First-principles data

At the PBEsol level, a neutral F interstitial in CdHgSSe (R3m) (28-atom cell, from the pure elements) shows an E_form of -1.56 eV.